Compound; Space group; Case; Theory; Remark; Result; experiment
a-GaZnO (Ga:Zn = 1:2); -; "O atom (bonded to 1 Ga and 3 Zn; 3.98 Å from the defect) at an O vacancy (charge +2; the missing O was bonded to 4 Zn; nearest metals Zn at 2.2 Å, Zn at 2.6 Å, Zn at 2.8 Å, Ga at 3.1 Å and Zn at 3.3 Å)"; DFT-r2SCAN; "such values missed their lab check; a learned potential made the glass; includes a lasting rearrangement of the glass"; "C_Q(¹⁷O) -2.20 MHz; quadrupolar asymmetry parameter η_Q 0.61"; -
quartz (SiO2); P3_221; Mg_Si–Cu_i pair, charge +2, spin 3/2, about C1 symmetry, nucleus: Cu with 3 O at 1.85 to 1.94 Å, part of the defect, 3.95 Å from the atom with the most spin; DD-PBE0 on HSE06 geometries; "transition-metal guests' couplings missed their lab check; much of the isotropic part may be the PAW potential's error; the orbital term is left out, and may be large"; ⁶³Cu isotropic hyperfine constant -60.8 MHz; -
a-InGaZnO4 (cooling rate 3 K/ps); -; "O atom (bonded to 2 Ga and 1 Zn; 2.90 Å from the defect) at an O vacancy (charge +2; the missing O was bonded to 1 Ga and 2 Zn; nearest metals Zn at 2.2 Å, Ga at 2.7 Å, Zn at 2.8 Å, Zn at 3.0 Å and Ga at 3.5 Å)"; LAK on r²SCAN geometries; "such values missed their lab check; a learned potential made the glass; includes a lasting rearrangement of the glass"; C_Q(¹⁷O) 4.43 MHz; -
surface reaction SiHN(CH2CH(CH3)(O))(CH3)2(ads) → SiN(CH2CH(CH3)(O))(CH3)2(ads) + H(ads) on Ni(111); -; -; harmonic transition-state theory on RPBE//rev-vdW-DF2; -; "log10 k_f(200 °C) in s⁻¹ 9.2; log10 k_f(300 °C) in s⁻¹ 10.0; log10 k_f(400 °C) in s⁻¹ 10.5; 300 °C reverse rate constant per site at unit coverages, log10(k/s⁻¹) 8.6"; -
TaN; Fm-3m; isolated [111] nanowire with a diameter of 0.65 nm, made, Ta12N12 per period, 24 atoms in total; RPBE on rescaled r²SCAN geometries; "partly reconstructed from the ideal cut; functionals differ widely on its moments"; calculated E_g 0.25 eV; undoped TaN (NaCl type, Fm-3m): band gap 0 eV (a metal, no gap)
clean α-Al2O3(0001); -; "surface Al atom (bonded to 3 O, and to C of the adsorbate; 0.4 Å above the adsorbate-free surface's top heavy atom) beside intact adsorbed CH2, surface coverage 0.73 nm⁻²"; PBEsol ΔSCF on r²SCAN+rVV10 geometries; -; E_B(Al 2p3/2) − E_B(substrate Al 2p3/2) -0.22 eV; -
amorphous 3:2:1 indium-gallium-zinc oxide; -; "In atom (bonded to 5 O; to 6 O without the defect; 2.46 Å from the defect) at an O vacancy holding one H (charge +1; as H on metal; the missing O was bonded to 1 In, 1 Ga and 2 Zn; nearest metals Ga at 1.9 Å, Zn at 2.3 Å, In at 2.5 Å, Zn at 2.6 Å and Ga at 3.2 Å)"; HSE06 on r²SCAN geometries; "such values missed their lab check, which had only other elements; a learned potential made the glass; includes a lasting rearrangement of the glass; the sign means little, as η is near 1"; C_Q (e²qQ/h) of ¹¹⁵In 154 MHz; -
clean Mo(110) surface; -; band of the symmetric C-H stretch of CH3 bonded to N (one mode per cell) at the reacting site after the step NMe2* → NMe* + CH3* (earlier: NMe2 is adsorbed alone), supercell cross-section 1.1 nm²; r²SCAN+rVV10; "such values missed their lab check in r2SCAN+rVV10; the product may have lower forms"; "ω_harm 2971 cm-1; anharmonic wavenumber estimated from a Morse potential 2837 cm-1; harmonic wavenumber ν̃ of the deuterated analogue (D instead of H) 2128 cm-1"; -
monoclinic HfO2; P21/c; Mg on Hf's site next to interstitial H, net spin 1 μB at charge -2 and 0 μB at charge -3, in a metastable form at charge -2; DFT-HSE06; "one charge is never the lowest (negative U); the pair isn't bound at some charges; the host also self-traps holes; such energies were too low in their lab check"; E_em for hole capture at q = -3 (vertical, if radiative) 1.42 eV; -
otherwise hydrogen-terminated Ge(110) surface; -; band of the antisymmetric Si-H stretch of SiH3 bonded to Si (one mode per cell) at the reacting site after the step Si2H6(g) → Si2H5* + H* (at two bonded surface atoms (bare Ge and bare Ge)), supercell cross-section 1.4 nm²; DFT-PBEsol; "not checked against measurements; the product may have lower forms"; out-of-plane IR intensity per cell 0.4 km/mol; -
V_O near the a-Al2O3/1L-MoS2 interface; -; distance to interface 2 = 3.8 Å, in a-Al2O3, Al coordination number 3; HSE06+D3(BJ); "one site in one model; shallow levels aren't counted; a nearby site is lower; a lower state of another sort isn't counted; a lower structure may be missing"; "energetically favoured charge state with the Fermi level at the valence-band maximum of single-layer MoS2 2 e; most stable charge state for E_F at the CBM of single-layer MoS2 1 e"; -
diamond cubic Si; Fd-3m; Tc on Si's site, net spin 1 μB at charge 0 and 0 μB at charge -1; DFT-r2SCAN; this method missed its lab check; "ε(0/1-) − E_v 0.20 eV; E_c − ε(0/1-) 0.58 eV"; Si (Fd-3m): defect level below the conduction band 0.07 eV (for Tc, acceptor)
3C-SiC; F-43m; Ca on C's site, charge +2, Ca relaxed off the site, no free-carrier scattering, 1e20 defects/cm³; r²SCAN + T-matrix and Boltzmann transport; "this method missed its lab check on dopants that give free carriers; the defect's scattering is probably a little low; may not be converged in the phonon mesh"; "thermal conductivity (lattice part, 200 K) 269 W/mK; thermal conductivity (lattice part, 400 K) 151 W/mK; thermal conductivity (lattice part, 600 K) 110 W/mK"; -
reaction Sc(MeCp)3(g) + Si2Cl6(g) → ScSi(s) + 1/2 MeCpH(g) + 5/2 cyclo[C(CH2)CHCHCHCH](g) + SiCl4(g) + 2 HCl(g); -; MeCpH: 1-methylcyclopentadiene; ωB97M(2) with measured sublimation enthalpies and rev-vdW-DF2's formation energy of the solid; the same calculation in ωB97M-V missed its lab check; 298 K reaction enthalpy 6.22 eV; -
a-InZnO (In:Zn = 2:1); -; "O atom (bonded to 4 In; 3.15 Å from the defect) at interstitial H (charge +1; as a hydroxyl; nearest metals In at 2.7 Å, In at 2.8 Å, Zn at 2.8 Å, In at 2.9 Å and In at 3.1 Å)"; DFT-r2SCAN; "not checked against measurements; a learned potential made the glass; without the cell's charged background, about 0.2 eV higher per unit of positive charge; with the core hole its sign may differ"; "initial-state O 1s core-level shift (CLS) from the mean O binding energy in the defect-free film 0.09 eV; ΔE_B(O 1s, initial state) with respect to the same site in the defect-free cell 0.15 eV"; -
rutile (TiO2); -; Ir_Ti, spin magnetic moments of 2 and 3 μB in charge states +3 and +2, respectively; DFT-r2SCAN; "the spin is unsure; depends on the cell's size; from an extrapolated curve; such values missed their lab check"; "lattice relaxation energy in charge state +3, starting from the relaxed structure of charge state +2 0.49 eV; Huang–Rhys factor for lattice relaxation after the charge-state change +2 → +3, evaluated in charge state +3 7.5"; -
amorphous In-Ga-Zn oxide (In:Ga:Zn = 5:1:6); -; O atom (bonded to 1 In and 3 Zn at 1.92 to 2.14 Å), defect-free, quenched sample 7; r²SCAN with semicore states; "such values missed their lab check; a learned potential made the glass; the sign means little, as η is near 1"; C_Q(¹⁷O) -1.93 MHz; -
MgAl2O4 spinel; -; Mn_i; r²SCAN with HSE06 band edges; a lower state may be missing; "highest stable charge state 4 e; lowest stable charge state q 0.00 e"; -
homogeneous gas reaction in which MoO2F2 and SiH2I2 swap ligands to yield MoO2FI and SiH2FI; -; -; transition-state theory with Eckart tunneling on ωB97M-V//ωB97X-D3(BJ); not checked against measurements; "log10 of the high-pressure-limit rate constant (cm³ molecule⁻¹ s⁻¹) at 100 °C -21.2; log10 of the high-pressure-limit rate constant (cm³ molecule⁻¹ s⁻¹) at 200 °C -19.9; log10 of the high-pressure-limit rate constant (cm³ molecule⁻¹ s⁻¹) at 300 °C -19.1; log10 of the high-pressure-limit rate constant (cm³ molecule⁻¹ s⁻¹) at 400 °C -18.4"; -
amorphous 2:1:3 indium-gallium-zinc oxide; -; O atom (bonded to 4 In at 2.11 to 2.22 Å), quenched structure 7, no defects; LAK on r²SCAN geometries; "such values missed their lab check; a learned potential made the glass"; C_Q(¹⁷O) 1.99 MHz; -
reaction Ru(C6H6)(chd)* → Ru(C6H6)* + chd* on Ru(10-15) precovered with 11.8 H per nm²; -; 1.69 nm² cell, chd: 1,3-cyclohexadiene; r²SCAN+rVV10//rev-vdW-DF2; "the same calculation in rev-vdW-DF2 missed its lab check on clean surfaces' barriers; DFT didn't follow the whole path"; "E_TS − E(gas-phase reactant) -2.73 eV; transition-state destabilisation relative to the clean surface, both energies referenced to the gas (positive = less stable) 1.54 eV"; -
MoC; P-6m2; vacancy-mediated Na diffusion, on the Mo sublattice, in a pair with one Mo vacancy; RPBE on r²SCAN geometries; "not checked against measurements; activation energies built on it missed their lab check"; "migration energy in the (001) plane 3.47 eV; upper-bound activation energy for migration in three dimensions 3.69 eV; peak energy of the highest impurity–vacancy exchange step, measured from the most strongly bound impurity–vacancy pair 1.38 eV"; -
a-InGaO (In:Ga = 1:2); -; "Ga atom (neighbours O at 1.83, 1.96, 2.05 and 2.07 Å; H at 1.68 Å; nearest metal Ga at 2.94 Å; 1.68 Å from the defect) at an O vacancy holding two H (charge 0; as two H on metals; the missing O was bonded to 1 In and 2 Ga; nearest metals Ga at 2.0 Å, Ga at 2.2 Å, In at 2.3 Å, Ga at 2.8 Å and Ga at 3.5 Å)"; LAK ΔSCF on r²SCAN geometries; "not checked against measurements; a learned potential made the glass"; Ga 2p binding energy relative to the average for gallium in the defect-free film -0.06 eV; -
Ni at an Al site of the [001] Σ5 (310) symmetric tilt grain boundary in θ-CuAl2; -; lowest-energy site, one solute atom per 0.91 nm²; DFT-r2SCAN; -; "shortest Ni-Al distance from the solute 2.35 Å; shortest Ni-Cu distance from the solute 2.54 Å; Bader charge of the Ni solute -2.38 e; Voronoi atomic volume of segregated Ni 12.2 Å³"; -